DFT results

Sc3AlO6 (space group R-3) / r²SCAN0 / formation energy from the elements -3.8 eV atom⁻¹